{"compound": "3-atom In cluster on clean beta-phase Mo2N(001)", "system": "unreacted with the surface", "method": "RPBE", "remark": "the same calculation in r2SCAN+rVV10 missed its lab check", "energy of the heaped or upright form less the flat-lying form [eV]": 0.40}